Computed values

| crystal | space group | theory | ΔH$_{f}$ [eV per atom] | measured |
|---|---|---|---|---|
| phosphorus trioxide | P2$_{1}$/m, no. 11 | HSE06+D3 | -1.6 | formation enthalpy -1640.1 kJ/mol (298 K) |
| MnGa$_{7}$Mo$_{8}$O$_{32}$ | Fmm2, no. 42 | HSE06 hybrid DFT | -1.9 | - |